DFT results

## Cr6AlP [Pm-3]
MS-PBEl results
electronic DOS in a window of about ±0.4 eV centered on the Fermi energy: 0.660 states/eV per atom

## Cr3Rh7 [C2/m]
r²SCAN results
remark: not the ground state
electronic DOS in a window of about ±0.2 eV centered on the Fermi energy: 0.920 states/eV per atom
spin polarisation near the Fermi level: 30.57 %
max. atomic spin moment ms: 2.827 μ_B

## CaO2, (001) film, about 14 Å thick, with Ba for the outermost Ca
LDA results
ionization potential: 1.47 eV

## Sr2IrAuIn4 [Amm2]
LDA results
theoretical bandgap: 0.00 eV